* CNb2S4Sr3 [P2/c, #13]: r2SCAN+rVV10 V/N 22.5 Å3/atom
* F5IrTi [Amm2, #38]: r2SCAN+U (remark: the magnetic order is undecided) maximum local magnetic moment 0.28 μB, magnetic polarization J 0.02 T, magnitude of the spin polarisation of the Fermi-level density of states 12 %, energy by which FM order is favored over the best competing order 0.0 meV per magnetic atom